IGZO, lattice O atom given an initial recoil energy, layered, Ga/Zn-ordered structure, axes b < a < c, bonded to 1 Ga and 3 In, 182-atom cell at 0 K, kicked along [-1 0.76 0.51], 20° from pointing at a bonded neighbour, on a line that passes 0.8 Å from the In atom 2.1 Å ahead / r2SCAN molecular dynamics (remark: this method missed its lab check in oxides; may be off, as a trajectory didn't conserve energy well; may depend on the k-points and the cell's size; from the kinematics of one head-on collision with a free atom) / minimum incident H ion energy to transfer the threshold displacement energy (any surviving defect): 127 eV / minimum incident He ion energy to transfer the threshold displacement energy (any surviving defect): 44.4 eV / minimum incident B ion energy to transfer the threshold displacement energy (any surviving defect): 29.5 eV / minimum incident F ion energy to transfer the threshold displacement energy (any surviving defect): 28.6 eV / minimum incident Ar ion energy to transfer the threshold displacement energy (any surviving defect): 34.8 eV / minimum incident As ion energy to transfer the threshold displacement energy (any surviving defect): 49.0 eV